Crystal & Symmetry & Method & Remark & Result \\
\hline
GeSb$_{2}$SeTe$_{3}$ & No. 160 & rev-vdW-DF2 & - & mean atomic volume 28.9 Å^3/atom \\
NaOH & Pbcm & HSE06@PBE & - & theoretical band gap 5.21 eV \\
intermetallic NiAg$_{3}$ & No. 25 & DFT (PBEsol) & doubtful & avg. Fermi velocity v$_{F}$ 4.462 10⁵ m/s \\
intermetallic YScAuGa & No. 215 & DFT (PBEsol) & doubtful & energy relative to the ordered F$\bar{4}$3m structure -11.16 meV/atom \\